{"compound": "ferroelectric lithium tantalate", "system": "manganese on the tantalum site", "method": "HSE06", "distance from the Mn atom to its nearest neighbour, O (charge +2) [Å]": 1.85, "displacement of the Mn atom from the lattice site (charge +2) [Å]": 0.23, "distance from the Mn atom to its nearest neighbour, O (charge +1) [Å]": 1.84, "displacement of the Mn atom from the lattice site (charge +1) [Å]": 0.20, "distance from the Mn atom to its nearest neighbour, O (charge 0) [Å]": 1.84, "displacement of the Mn atom from the lattice site (charge 0) [Å]": 0.13}
{"compound": "magnesium-doped GaAlAs2 (P-4m2) containing 6.8×10²⁰ cm⁻³ of substitutional Mg_Ga (6.25% of that sublattice)", "system": "ordered-alloy model without spin-orbit coupling, periodic arrangement of neutral dopant atoms, undoped bulk r2SCAN cell dimensions", "method": "TASK on r²SCAN geometries", "remark": "not checked against measurements", "dopant scattering potential for holes (rms matrix element times cell volume, between states 0.55 Å⁻¹ apart and 0.21 eV from the band edge) [eV Å³]": 9}
{"compound": "bixbyite In2O3", "space_group": "Ia-3", "system": "Sn on In's site next to a vacancy of O, on the In site with 6 O neighbours at a mean 2.19 Å, net spin 1 μB at charge +2 and 0 μB at charge +1", "method": "HSE06", "remark": "one charge is never the lowest (negative U); the pair isn't bound at some charges; the host also self-traps holes; such barriers missed their lab check, and real ones can be far lower", "classical capture barrier from the configuration-coordinate curves (hole capture at charge +1) [eV]": 0.39}
{"compound": "a-Al2O3 on a-InGaZnO4", "system": "Ga atom (bonded to 1 N at 1.78 Å and 2 O at 1.78 to 1.79 Å; bonded to the added N; 0.8 Å into the amorphous InGaZnO4 from the interface) at an O vacancy with 2 N in place of 2 O beside it (charge 0; 0.6 Å into the amorphous InGaZnO4 from the interface) in a stack", "method": "r²SCAN ΔSCF on HSE06 geometries", "remark": "atoms' shifts narrowly missed their lab check; one small model of the interface; includes a wider rearrangement of the stack", "core-level Ga 2p binding-energy shift (relative to the mean line inside the amorphous InGaZnO4 without the defect) [eV]": 0.12}